First-principles data

silver tin lead bromide Ag2SnPbBr6 (space group Cm, #8) | DFT-PBEsol | cell volume per atom: 35 Å³ per atom